[r2SCAN] orthorhombic barium calcium aluminum silicide Ba2CaAlSi2 (space group Ibam, No. 72): ω_p = 1.79 eV, rms band velocity at the Fermi level = 2.84 ×10⁵ m/s, resistivity–mean free path product (ρλ) = 46.9 ×10⁻¹⁶ Ω m², min. plasma freq. = 1.45 eV, ħω_p (max) = 2.03 eV, resistivity–mean free path product along the best axis = 38.3 ×10⁻¹⁶ Ω m²
[r2SCAN] hexagonal intermetallic Mg5Au4 (space group P6_3/mcm, No. 193): ω_p = 5.83 eV, rms band velocity at the Fermi level = 9.58 ×10⁵ m/s, resistivity–mean free path product (ρλ) = 14.5 ×10⁻¹⁶ Ω m², min. plasma freq. = 5.58 eV, ħω_p (max) = 6.31 eV, resistivity–mean free path product along the best axis = 11.9 ×10⁻¹⁶ Ω m²
[r2SCAN] Y2FePt9 (space group P4/mmm): ω_p = 3.90 eV, rms band velocity at the Fermi level = 3.97 ×10⁵ m/s, resistivity–mean free path product (ρλ) = 14.4 ×10⁻¹⁶ Ω m², min. plasma freq. = 3.24 eV, ħω_p (max) = 4.18 eV, resistivity–mean free path product along the best axis = 12.6 ×10⁻¹⁶ Ω m²
[r2SCAN] TaRuPtCu (space group F-43m): ω_p = 2.76 eV, rms band velocity at the Fermi level = 5.80 ×10⁵ m/s, resistivity–mean free path product (ρλ) = 40.2 ×10⁻¹⁶ Ω m²
[r2SCAN+rVV10] monoclinic bismuth manganese selenide BiMnSe3 (space group P2_1/m, No. 11): ω_p = 1.60 eV, rms band velocity at the Fermi level = 2.65 ×10⁵ m/s, resistivity–mean free path product (ρλ) = 55.0 ×10⁻¹⁶ Ω m², min. plasma freq. = 1.47 eV, ħω_p (max) = 1.80 eV, resistivity–mean free path product along the best axis = 47.0 ×10⁻¹⁶ Ω m²
[r2SCAN] La2MgGa (space group P4/mmm): ω_p = 3.08 eV, rms band velocity at the Fermi level = 3.01 ×10⁵ m/s, resistivity–mean free path product (ρλ) = 17.0 ×10⁻¹⁶ Ω m², min. plasma freq. = 2.84 eV, ħω_p (max) = 3.51 eV, resistivity–mean free path product along the best axis = 14.0 ×10⁻¹⁶ Ω m²
[r2SCAN] hexagonal intermetallic LaMn2Al9 (space group P6/mmm, No. 191): ω_p = 2.55 eV, rms band velocity at the Fermi level = 3.70 ×10⁵ m/s, resistivity–mean free path product (ρλ) = 29.4 ×10⁻¹⁶ Ω m², min. plasma freq. = 2.10 eV, ħω_p (max) = 3.27 eV, resistivity–mean free path product along the best axis = 16.8 ×10⁻¹⁶ Ω m²
[r2SCAN] monoclinic intermetallic La3Pd4Al2 (space group C2/m, No. 12): ω_p = 3.16 eV, rms band velocity at the Fermi level = 3.74 ×10⁵ m/s, resistivity–mean free path product (ρλ) = 20.1 ×10⁻¹⁶ Ω m², min. plasma freq. = 2.53 eV, ħω_p (max) = 3.86 eV, resistivity–mean free path product along the best axis = 15.4 ×10⁻¹⁶ Ω m²
[r2SCAN] monoclinic magnesium rhodium boride MgRh6B5 (space group C2/m, No. 12): ω_p = 3.13 eV, rms band velocity at the Fermi level = 4.50 ×10⁵ m/s, resistivity–mean free path product (ρλ) = 23.5 ×10⁻¹⁶ Ω m², min. plasma freq. = 2.50 eV, ħω_p (max) = 3.72 eV, resistivity–mean free path product along the best axis = 16.7 ×10⁻¹⁶ Ω m²
[r2SCAN+rVV10] tetragonal As1 Te1 (space group I4/mmm, No. 139): ω_p = 7.84 eV, rms band velocity at the Fermi level = 14.4 ×10⁵ m/s, resistivity–mean free path product (ρλ) = 11.7 ×10⁻¹⁶ Ω m², min. plasma freq. = 7.53 eV, ħω_p (max) = 7.99 eV, resistivity–mean free path product along the best axis = 11.4 ×10⁻¹⁶ Ω m²
[r2SCAN] monoclinic As2 P1 S1 Y4 (space group P2/m, No. 10): ω_p = 3.98 eV, rms band velocity at the Fermi level = 8.31 ×10⁵ m/s, resistivity–mean free path product (ρλ) = 25.9 ×10⁻¹⁶ Ω m², min. plasma freq. = 3.96 eV, ħω_p (max) = 4.01 eV, resistivity–mean free path product along the best axis = 25.6 ×10⁻¹⁶ Ω m²
[r2SCAN+rVV10] orthorhombic Ag1 Ge3 Te4 (space group Imm2, No. 44): ω_p = 3.90 eV, rms band velocity at the Fermi level = 6.39 ×10⁵ m/s, resistivity–mean free path product (ρλ) = 21.5 ×10⁻¹⁶ Ω m², min. plasma freq. = 2.91 eV, ħω_p (max) = 4.83 eV, resistivity–mean free path product along the best axis = 14.8 ×10⁻¹⁶ Ω m²
[r2SCAN] rhombohedral rubidium cadmium scandium fluoride Rb2Cd3ScF12 (space group R-3m, No. 166): ω_p = 0.43 eV, rms band velocity at the Fermi level = 1.17 ×10⁵ m/s, resistivity–mean free path product (ρλ) = 327 ×10⁻¹⁶ Ω m², min. plasma freq. = 0.10 eV, ħω_p (max) = 0.53 eV, resistivity–mean free path product along the best axis = 222 ×10⁻¹⁶ Ω m²
[r2SCAN] cubic intermetallic SrPt4Tl (space group F-43m, No. 216): ω_p = 3.80 eV, rms band velocity at the Fermi level = 6.05 ×10⁵ m/s, resistivity–mean free path product (ρλ) = 21.0 ×10⁻¹⁶ Ω m²
[r2SCAN] tetragonal intermetallic BaMgAu2Sn (space group I-4m2, No. 119): ω_p = 4.07 eV, rms band velocity at the Fermi level = 6.36 ×10⁵ m/s, resistivity–mean free path product (ρλ) = 20.0 ×10⁻¹⁶ Ω m², min. plasma freq. = 3.76 eV, ħω_p (max) = 4.22 eV, resistivity–mean free path product along the best axis = 17.9 ×10⁻¹⁶ Ω m²
[r2SCAN] monoclinic intermetallic Zr2FeCo6 (space group C2/m, No. 12): ω_p = 3.01 eV, rms band velocity at the Fermi level = 2.45 ×10⁵ m/s, resistivity–mean free path product (ρλ) = 16.3 ×10⁻¹⁶ Ω m², min. plasma freq. = 2.53 eV, ħω_p (max) = 3.34 eV, resistivity–mean free path product along the best axis = 14.6 ×10⁻¹⁶ Ω m²
[r2SCAN] tetragonal Fe3B (space group I-4, No. 82): ω_p = 3.16 eV, rms band velocity at the Fermi level = 2.71 ×10⁵ m/s, resistivity–mean free path product (ρλ) = 17.5 ×10⁻¹⁶ Ω m², min. plasma freq. = 3.08 eV, ħω_p (max) = 3.32 eV, resistivity–mean free path product along the best axis = 17.1 ×10⁻¹⁶ Ω m²
[r2SCAN+rVV10] cubic intermetallic La3Rh3Bi4 (space group I-43d, No. 220): ω_p = 0.90 eV, rms band velocity at the Fermi level = 1.24 ×10⁵ m/s, resistivity–mean free path product (ρλ) = 81.6 ×10⁻¹⁶ Ω m²
[r2SCAN] rhombohedral strontium palladium platinum boride Sr3PdPt6B2 (space group R-3m, No. 166): ω_p = 2.90 eV, rms band velocity at the Fermi level = 5.56 ×10⁵ m/s, resistivity–mean free path product (ρλ) = 34.0 ×10⁻¹⁶ Ω m², min. plasma freq. = 2.42 eV, ħω_p (max) = 3.66 eV, resistivity–mean free path product along the best axis = 22.9 ×10⁻¹⁶ Ω m²
[r2SCAN+rVV10] Pt3IrTe8 (space group C2/m): ω_p = 3.55 eV, rms band velocity at the Fermi level = 8.09 ×10⁵ m/s, resistivity–mean free path product (ρλ) = 33.7 ×10⁻¹⁶ Ω m², min. plasma freq. = 2.84 eV, ħω_p (max) = 3.88 eV, resistivity–mean free path product along the best axis = 28.5 ×10⁻¹⁶ Ω m²
[r2SCAN] tetragonal intermetallic TbMn4Al8 (space group I4/mmm, No. 139): ω_p = 2.56 eV, rms band velocity at the Fermi level = 3.61 ×10⁵ m/s, resistivity–mean free path product (ρλ) = 28.6 ×10⁻¹⁶ Ω m², min. plasma freq. = 2.30 eV, ħω_p (max) = 3.02 eV, resistivity–mean free path product along the best axis = 20.4 ×10⁻¹⁶ Ω m²
[r2SCAN] cubic barium platinum indium oxide Ba6PtIn2O (space group Fm-3m, No. 225): ω_p = 2.04 eV, rms band velocity at the Fermi level = 3.48 ×10⁵ m/s, resistivity–mean free path product (ρλ) = 44.8 ×10⁻¹⁶ Ω m², spin polarization of the current = -36 %
[r2SCAN] tetragonal intermetallic Ca2Ag3Zn5 (space group P-4m2, No. 115): ω_p = 5.59 eV, rms band velocity at the Fermi level = 7.72 ×10⁵ m/s, resistivity–mean free path product (ρλ) = 13.3 ×10⁻¹⁶ Ω m², min. plasma freq. = 4.03 eV, ħω_p (max) = 6.23 eV, resistivity–mean free path product along the best axis = 10.9 ×10⁻¹⁶ Ω m²
[r2SCAN] YCo5P3 (space group Cmcm): ω_p = 2.23 eV, rms band velocity at the Fermi level = 2.54 ×10⁵ m/s, resistivity–mean free path product (ρλ) = 28.0 ×10⁻¹⁶ Ω m², min. plasma freq. = 1.88 eV, ħω_p (max) = 2.55 eV, resistivity–mean free path product along the best axis = 21.5 ×10⁻¹⁶ Ω m²
[r2SCAN] CaTiIr (space group P4/nmm): ω_p = 2.97 eV, rms band velocity at the Fermi level = 2.40 ×10⁵ m/s, resistivity–mean free path product (ρλ) = 14.9 ×10⁻¹⁶ Ω m², min. plasma freq. = 1.94 eV, ħω_p (max) = 3.38 eV, resistivity–mean free path product along the best axis = 11.8 ×10⁻¹⁶ Ω m²
[r2SCAN] tetragonal intermetallic Hf2FeRu (space group P4/mmm, No. 123): ω_p = 3.65 eV, rms band velocity at the Fermi level = 5.82 ×10⁵ m/s, resistivity–mean free path product (ρλ) = 22.4 ×10⁻¹⁶ Ω m², min. plasma freq. = 3.25 eV, ħω_p (max) = 3.83 eV, resistivity–mean free path product along the best axis = 20.0 ×10⁻¹⁶ Ω m²
[r2SCAN] Ba2Rh4BiSb3 (space group P-4m2): ω_p = 3.66 eV, rms band velocity at the Fermi level = 4.25 ×10⁵ m/s, resistivity–mean free path product (ρλ) = 16.2 ×10⁻¹⁶ Ω m², min. plasma freq. = 1.80 eV, ħω_p (max) = 4.29 eV, resistivity–mean free path product along the best axis = 11.7 ×10⁻¹⁶ Ω m²
[r2SCAN] orthorhombic lanthanum indium germanide LaInGe (space group Cmcm, No. 63): ω_p = 2.74 eV, rms band velocity at the Fermi level = 5.04 ×10⁵ m/s, resistivity–mean free path product (ρλ) = 37.2 ×10⁻¹⁶ Ω m², min. plasma freq. = 2.48 eV, ħω_p (max) = 2.96 eV, resistivity–mean free path product along the best axis = 31.1 ×10⁻¹⁶ Ω m²
[r2SCAN] Ba5Ag2Bi (space group I4/mcm): ω_p = 1.41 eV, rms band velocity at the Fermi level = 2.47 ×10⁵ m/s, resistivity–mean free path product (ρλ) = 65.6 ×10⁻¹⁶ Ω m², min. plasma freq. = 1.05 eV, ħω_p (max) = 1.56 eV, resistivity–mean free path product along the best axis = 55.1 ×10⁻¹⁶ Ω m²
[r2SCAN] tetragonal As2 Ba3 Cr2 O5 Sc2 (space group I4/mmm, No. 139): ω_p = 1.69 eV, rms band velocity at the Fermi level = 2.42 ×10⁵ m/s, resistivity–mean free path product (ρλ) = 46.4 ×10⁻¹⁶ Ω m², min. plasma freq. = 0.31 eV, ħω_p (max) = 2.05 eV, resistivity–mean free path product along the best axis = 32.1 ×10⁻¹⁶ Ω m²
[r2SCAN] monoclinic titanium cobalt phosphide Ti3Co5P4 (space group Pm, No. 6): ω_p = 1.44 eV, rms band velocity at the Fermi level = 1.61 ×10⁵ m/s, resistivity–mean free path product (ρλ) = 41.3 ×10⁻¹⁶ Ω m², min. plasma freq. = 1.04 eV, ħω_p (max) = 1.77 eV, resistivity–mean free path product along the best axis = 26.8 ×10⁻¹⁶ Ω m²
[r2SCAN] orthorhombic barium rhodium germanide BaRhGe2 (space group Cmcm, No. 63): ω_p = 3.92 eV, rms band velocity at the Fermi level = 5.13 ×10⁵ m/s, resistivity–mean free path product (ρλ) = 16.9 ×10⁻¹⁶ Ω m², min. plasma freq. = 2.40 eV, ħω_p (max) = 5.31 eV, resistivity–mean free path product along the best axis = 9.15 ×10⁻¹⁶ Ω m²